DFT results

Calculations on Hf2TiNb4C5 (P-1) with r²SCAN yield a formation energy per atom of -0.77 eV/atom.